a-SiO2 slab with 4.1 surface OH per nm², reaction O-H* + Hf(MeCp)2Me(OMe) → O-Hf(MeCp)2(OMe)* + CH4 (Hf(MeCp)2Me(OMe) = methoxo(methyl)bis(methylcyclopentadienyl)hafnium), A = 1.45 nm², P = 10 Pa / transition-state theory on rev-vdW-DF2//r²SCAN+rVV10 (remark: this method missed its lab check on sticking probabilities; a lower path may exist; one patch of a glass that a learned potential made; the reference surface relaxed to a lower form; the slab has a lower form; with estimated vibrations) / log10(r_net / s⁻¹) per site at 150 °C, competing reactions neglected 3.9 / log10(r_net / s⁻¹) per site at 250 °C, competing reactions neglected 3.1 / log10(r_net / s⁻¹) per site at 350 °C, competing reactions neglected 2.1 / log10(r_net / s⁻¹) per site at 450 °C, competing reactions neglected 1.3
amorphous HfO2 with 6.7 OH per nm², reaction O-H* + HfCp(NMe2)3 → O-Hf(C5H5)(NMe2)2* + HNMe2 (HfCp(NMe2)3 = (cyclopentadienyl)tris(dimethylamido)hafnium) at a full inhibitor layer of methanethiol (bound by MeSH + OH* → CH3S* + H2O; 3.3 per nm²), 1.19 nm² cell, gas at 10 Pa / transition-state theory on r²SCAN+rVV10 (remark: not checked against measurements; a spectator ligand has slipped on or left its metal; one patch of a glass that a learned potential made; the top may be a constrained point on the way into the layer; with estimated vibrations) / log10(r_net / s⁻¹) per site at 150 °C, competing reactions neglected -16.8 / log10(r_net / s⁻¹) per site at 250 °C, competing reactions neglected -14.9 / log10(r_net / s⁻¹) per site at 350 °C, competing reactions neglected -13.7